[PET-OMat-S (machine-learned potential)] orthorhombic tridymite (SiO2) [C2221], +1.8% shear strain between [001] and [100]: strain energy = 0.371 meV/atom, σ_shear = 0.419 GPa
[PET-OMAD-S (machine-learned potential)] Nb2WSi3C6 [P3m1]: elastic tensor component C44 = 23.05 GPa, Poisson's ratio (Hill) = 0.372